r²SCAN+rVV10 predicts that the reaction Ga-O + HBr → Ga-Br + H-O of one molecule with one Ga-O bond in amorphous-phase InGaZnO4 (at one 1.87 Å bond picked for a low transition state, with the attacked Ga bonded to 5 O, and the leaving O to 2 Ga and 1 Zn at angles of 115° and 123° to the bond, in the product) (remark: a learned potential made the glass; other bonds change too; the molecule falls apart with no barrier; the attacked bond doesn't fully break) has a distance from the attacked Ga to the leaving O of 1.95 Å, a distance from the attacked Ga to the molecule's Br of 2.82 Å, a distance from the molecule's Br to the transferred H of 2.95 Å and a distance from the leaving O to the transferred H of 1.06 Å.
DD-PBE0 on HSE06 geometries predicts that a complex of Ga on the As site and Ga on the As site in GaAs (charge 0, spin 1, about Cs symmetry, nucleus: Ga with 3 As at 2.44 to 2.45 Å and 1 Ga at 2.57 Å, 2.57 Å from the atom with the most spin, mean of 2 alike) (remark: the ground state is unsure; the isotropic part lacks core polarization) has an isotropic ⁶⁹Ga hyperfine coupling a of 150 MHz and an axial ⁶⁹Ga hyperfine coupling b (A∥ = a + 2b) of 30.4 MHz.
r²SCAN+rVV10 predicts that the band of the Zn-C stretch of CH3 bonded to Zn (one mode per cell) at the reacting site after the step Zn(CH3)2(g) + H* → ZnCH3* + CH4(g) (at a surface P atom; with one H on each dimer) on H-covered In0.5Ga0.5P(001)-2×2 (1.3 nm² cell) (remark: the product may have lower forms) has a mean length of the stretching bonds of 1.916 Å and a Cartesian force constant between the bond's two atoms (along the bond) of 12.8 eV/Å².
RPBE at r²SCAN's lattice predicts that the H interstitial in ZnTe (charge +1, C3v symmetry) has a bond length H-Te (at the defect, 64-site cell, one k-point) of 1.697 Å.
rev-vdW-DF2 gives a single Zn-for-Ti substitution 3.8 Å under the mixed Si–Ti termination of Ti5Si3(0001) (remark: this method missed its lab check on pure metals) a substitution energy (Zn taken from solid Zn, Ti returned to solid Ti) of 1.57 eV.
LAK on r²SCAN geometries gives an O atom (bonded to 3 In; 3.92 Å from the defect) at interstitial H (charge -1; as a hydroxyl; nearest metals Ga at 2.5 Å, In at 2.5 Å, In at 2.7 Å, In at 2.7 Å and In at 2.8 Å) in amorphous In-Ga oxide (In:Ga = 1:1) (remark: such values missed their lab check; a learned potential made the glass; it may ionize in a larger cell; metals trap two of the electrons, and in HSE06 such forms are almost never as stable as charge +1; includes a lasting rearrangement of the glass) a quadrupole coupling C_Q of ¹⁷O of 6.46 MHz.
rev-vdW-DF2 predicts that CH3CH(CH2)NCCH3 adsorbed on the Co/Si-terminated CoSi2(110) surface has a net Bader charge on the adsorbate of -1.22 e, a work function change on adsorption (one adsorbate per 1.21 nm²) of -0.85 eV and a highest harmonic wavenumber of the adsorbate of 3039 cm-1.
DD-RSH-CAM predicts that a La atom occupying a Si lattice site in Si2CN4 [Aea2, no. 41] (remark: this charge state isn't settled) has a distance from the La atom to its nearest neighbour, N (charge +3) of 2.30 Å, a displacement of the La atom from the lattice site (charge +3) of 2.39 Å, a distance from the La atom to its nearest neighbour, N (charge +1) of 2.28 Å, a displacement of the La atom from the lattice site (charge +1) of 1.49 Å, a distance from the La atom to its nearest neighbour, N (charge 0) of 2.29 Å and a displacement of the La atom from the lattice site (charge 0) of 1.26 Å.
rev-vdW-DF2//r²SCAN+rVV10 gives the reaction HCl(g) → Cl(surface) + 1/2 H2(g) on initially bare ZrN(100), after adsorbing 2.4 Cl per nm² (0.84 nm² cell) (remark: not checked against measurements) a mean reaction energy (from zero up to this coverage) of -2.20 eV.
HSE06 predicts that missing O atom with N added, near the boundary of amorphous HfO2 on amorphous In2O3 (1.0 Å into the amorphous HfO2 from interface 1) (remark: one site in one model; a lower structure may be missing; the defect moves or rebonds away from this site; includes a wider rearrangement of the stack; not checked against measurements) has a passivation reaction energy (negative if exothermic) exchanging atoms with N2 molecules (Fermi level at mid-gap of amorphous In2O3) of 0.45 eV and a passivation reaction energy (negative if exothermic) from NH3, releasing 3/2 H2 (Fermi level at mid-gap of amorphous In2O3) of 1.56 eV.
r²SCAN+rVV10 predicts that a surface Hf atom (bonded to 5 O and H, and to C of the adsorbate; 0.8 Å below the adsorbate-free surface's top heavy atom) beside intact adsorbed GaMe3 on bare (001) surface of monoclinic HfO2 (coverage 0.95 per nm²) (remark: the surface is metastable, as it has a lower form) has a shortest bond length Hf-O of 1.98 Å, a longest bond length Hf-O of 2.36 Å, a bond length Hf-H of 2.36 Å and a bond length Hf-C (to the adsorbate) of 2.50 Å.
ωB97X-D3(BJ) gives the gas-phase silylation Pt(CH3)3Cp + SiH4 → Pt(SiH3)(CH3)2Cp + CH4 a Pt-Si distance (new bond in the first product) of 2.28 Å, a Pt-Si Mayer bond order (new bond in the first product) of 0.97, a Hirshfeld charge on the Pt in the first product of 0.40 e, a H-C distance (new bond in the second product) of 1.10 Å and a H-C Mayer bond order (new bond in the second product) of 1.00.
HSE06 at r²SCAN's lattice predicts that a complex of a Te vacancy defect and the H interstitial in CdTe (charge -1, C2v symmetry, local vibrational mode: the 3rd highest of 3, a bend or wag of H across its bonds to Cd and Cd) (remark: the cell may be too small) has a harmonic wavenumber (64-site cell, one k-point) of 466 cm-1.
HSE06 predicts that a complex of a P atom occupying a Si lattice site and a Ti atom occupying a Hf lattice site in hafnon (HfSiO4) (in its lowest form at each charge) (remark: not checked against measurements) has a relaxation volume (charge 0) of -3.6 Å³.
r2SCAN predicts that the recoil ejection of SO3 from the surface of monolayer of MoS2, then modified (S replaced by 2 O: 5.7 per nm²) (kick along the outward normal to the group SO3 as a whole with ligands that it shared with its neighbours, which has 1 S-O and 1 O-Mo bonds to the surface and whose S lies 0.71 Å below the highest atom, 1.40 nm² cell at 0 K) has a length of its S-O bond to the surface (before the kick) of 1.63 Å, a length of its O-Mo bond to the surface (before the kick) of 2.09 Å, a mean S-O bond length within the group (before the kick) of 1.45 Å, a total Bader charge of the group (before the kick) of 0.02 e, a Bader charge of the kicked S (before the kick) of 3.93 e and a mean Bader charge of the Mo bonded to it (before the kick) of 1.48 e.
rev-vdW-DF2 predicts that RhO(CH2CHCH2) adsorbed on Rh(100) has a C-H bond length within the adsorbate of 1.18 Å and a Rh-O bond length within the adsorbate of 1.93 Å.